[r2SCAN ΔSCF on r2SCAN+rVV10 geometries] α-cristobalite SiO2(101) with 4.9 single silanols per nm², surface O atom (bonded to Si, and to W of the adsorbate; 0.1 Å above the adsorbate-free surface's top heavy atom) beside the adsorbed product of the step O-WF5* + AlMe3 → O-WMeF4* + AlMe2F (earlier: WF6 binds at O-H and loses F as HF), coverage 0.61 per nm² (remark: its lab check passed, but had no case like this; the product may have lower forms): binding energy E_b of the oxygen 1s level with respect to the vacuum level of the surface without adsorbates (calibrated to one measured line) = 538.44 eV, O 1s binding energy shift relative to the substrate peak = 0.47 eV, O 1s core-level shift excluding final-state screening, relative to the same line of the substrate = 1.23 eV, O 1s final-state shift vs. the substrate line = -0.76 eV